An O atom (neighbours Ga at 1.84 Å (which has 4 O), Ga at 1.84 Å (4 O), Ga at 1.89 Å (5 O)) in amorphous In-Ga mixed oxide with a molar In-to-Ga ratio of 1:2 (defect-free, quenched sample 3, 1 eV broadening, energy scale calibrated to ZnO's measured peak) was studied in r2SCAN with a full core hole (remark: such values missed their lab check; a learned potential made the glass), where its oxygen K-edge XAS onset (0.25 Mb cross-section threshold) equals 533.42 eV, its centroid energy of the O K-edge absorption spectrum between 528 and 548 eV equals 538.89 eV, its energy of the 1st of 2 peaks in the oxygen K-edge X-ray absorption spectrum equals 535.8 eV and its O K-edge absorption peak energy (2nd of 2 peaks) equals 546.0 eV.

Al,H-codoped monoclinic ZrO2 (P21/c) with Al on 6.25% of cation sites and H on 3.12% of anion sites (stress-free, one quasi-random Zr30Al2O62H2 cell) was studied in HSE06 on r2SCAN+rVV10 geometries (remark: not checked against measurements), where its E − E_Pca2_1 equals -52.8 meV per formula unit.

Within PBEsol, the band of the O-H stretch of OH bonded to Hf (one mode per cell) at the reacting site before the step O-H* + MoO2Cl2 → O-MoO2Cl* + HCl on amorphous HfO2 with 6.7 OH per nm² (1.2 nm² cell) (remark: not checked against measurements; one small patch, and a learned potential made the glass) is found to have an out-of-plane IR intensity per cell of 12 km/mol.

Within LAK with a full core hole on r2SCAN geometries, an O atom (neighbours Ga at 1.80 Å (which has 4 O), Zn at 1.90 Å (4 O), Zn at 1.93 Å (4 O)) in amorphous oxide with a metal composition of In:Ga:Zn = 1:2:1 (defect-free, quenched sample 6, 1 eV broadening, energy scale calibrated to ZnO's measured peak) (remark: such values missed their lab check; a learned potential made the glass) is found to have an oxygen K-edge XAS onset (0.25 Mb cross-section threshold) of 532.12 eV, a centroid energy of the O K-edge absorption spectrum between 528 and 548 eV of 538.51 eV, an energy of the 1st of 2 peaks in the oxygen K-edge X-ray absorption spectrum of 534.7 eV and an O K-edge absorption peak energy (2nd of 2 peaks) of 538.0 eV.